Simulation summary

Compound & System & Functional & Remark & ω$_{max}$(Γ) [cm^-1] \\
\hline
SnTe & sheet & DFT-PBE & without LO-TO splitting & 154 \\